PBEsol gives a (010) slab of BiLuO4 [C2/c] (d_slab = 5.5 Å) an E_surf of 1.4 J m-2.
HSE12s gives a (100) slab of trinickel aluminide (Ni3Al) [Pmmn] (d_slab = 6.1 Å) (remark: doubtful: it includes the strain energy of another functional's geometry) an E_surf of 1.9 J m-2.
HSE06 gives the (110) surface of Fe3Pd5 [P4/mmm] (3.8 Å film) (remark: doubtful: it includes the strain energy of another functional's geometry) an E_surf of 1.5 J m-2.
PBEsol predicts that the (100) surface of YMnFeGe2 [I-4m2] (5.8 Å film) has an E_surf of 2.0 J m-2.
PBEsol gives a (010) slab of NiPd2Te4 [C2/m] (d_slab = 10.2 Å) an E_surf of 0.6 J m-2.
BEEF-vdW gives a (100) slab of MnMg3O4 [I4/mmm] (d_slab = 6.4 Å) (remark: not the ground state; doubtful: it includes the strain energy of another functional's geometry) an E_surf of 0.8 J m-2.
PBEsol gives a (110) slab of GeSiC [I4_1md] (d_slab = 14.2 Å) an E_surf of 1.3 J m-2.
HSE06 gives a (110) slab of Ir8Hf [I4/mmm] (d_slab = 11.6 Å) (remark: doubtful: it includes the strain energy of another functional's geometry) an E_surf of 3.1 J m-2.
WC predicts that a (100) slab of SnIrCa [P4/nmm] (d_slab = 8.8 Å) (remark: doubtful: it includes the strain energy of another functional's geometry) has an E_surf of 1.0 J m-2.
PET-OMat-S (machine-learned potential) gives a (11-20) slab of SnCd4S4Se [R3m] (d_slab = 5.8 Å) (remark: doubtful: the cell's symmetry or starting geometry may have kept it from a lower structure) an E_surf of 0.5 J m-2.
PBEsol predicts that a (100) slab of Hf6C3N2O [C2/m] (d_slab = 13.7 Å) has an E_surf of 2.1 J m-2.
r2SCAN+D3(BJ)-ATM gives the (11-20) surface of MgCd2HgTe4 [R3m] (4.6 Å film) (remark: doubtful: it includes the strain energy of another functional's geometry) an E_surf of 0.3 J m-2.